DFT results

At the GGA-PBEsol level, the point defect Sc_{Ti} in TiRu2Ni2Al3 [Cm] (1 out of 4) (remark: doubtful: it relaxed to a cell whose proportions differ from the given one's by over 8%) shows a substitution energy E_sub of 0.19 eV.

At the MACE-MPA-0 (machine-learned potential) level, Zn substituting for Ga in BaAgGaGe2 [I-4m2] (1 in 5) shows a substitution energy E_sub of 0.00 eV.

According to r²SCAN, the point defect Pb_{Cu} in CaCu2O3 [Pmmn] (1 out of 16) (remark: doubtful) has a substitution energy E_sub of 0.38 eV.

At the PET-OMAD-S (machine-learned potential) level, the point defect Cd_{In} in Pt9ZnIn2 [P4/mmm] (1 out of 4) shows a substitution energy E_sub of 0.77 eV.

According to MACE-MPA-0 (machine-learned potential), the point defect Ni_{Cu} in ZrCuGeAs [P4/nmm] (1 out of 8) has a substitution energy E_sub of -0.36 eV.

According to BEEF-vdW, the point defect I_{Te} (5-fold site) in La4Te7 [Cmm2] (1 out of 21) (remark: doubtful: it includes the strain energy of another functional's geometry) has a substitution energy E_sub of -0.02 eV.

At the r²SCAN level, the point defect Li_{Ag} (site 3 of 3) in Ca2Ag4ZnAl3 [P-4m2] (1 out of 16) (remark: doubtful: the cells may differ in a second way, such as a distortion that only some of them made, so their differences needn't come from the stated change) shows a substitution energy E_sub of 0.53 eV.

According to WC, the point defect Fe_{Ge} in NaGaGeS4 [I-4] (1 out of 4) (remark: doubtful: it includes the strain energy of another functional's geometry) has a substitution energy E_sub of 1.27 eV.

At the r²SCAN-L level, Tl substituting for Pb (site 2 of 2) in Pb3CdTe4 [Cmmm] (1 in 12) (remark: doubtful: it includes the strain energy of another functional's geometry) shows a substitution energy E_sub of 0.49 eV.

At the r²SCAN+D3(BJ)-ATM level, the point defect Cd_{Cu} in copper(I) tetracyanoborate [P-43m] (1 out of 4) shows a substitution energy E_sub of 2.31 eV.

At the DFT-LDA level, the point defect Re_{Zn} in wurtzite zinc sulphide (1 out of 24) (remark: doubtful: it includes the strain energy of another functional's geometry) shows a substitution energy E_sub of 5.08 eV.

According to DFT-LDA, the point defect Hg_{Cd} (site 1 of 2) in MgCd2Zn3O6 [Pm] (1 out of 4) (remark: doubtful: it includes the strain energy of another functional's geometry) has a substitution energy E_sub of 1.47 eV.

According to HSE, the point defect In_{Hg} in HgZnSe2 [I-42d] (1 out of 10) has a substitution energy E_sub of 0.13 eV.

At the DFT-LDA level, the point defect Si_{C} in YScCS [R3m] (1 out of 13) (remark: doubtful: it includes the strain energy of another functional's geometry) shows a substitution energy E_sub of 0.91 eV.

According to MACE-MPA-0 (machine-learned potential), Zn substituting for As in Cu3AsS4 [Pmn21] (1 in 4) has a substitution energy E_sub of -0.84 eV.

At the GGA-PBEsol level, the point defect Ru_{Ge} in CuAl2-type iron digermanide (1 out of 16) shows a substitution energy E_sub of 1.15 eV.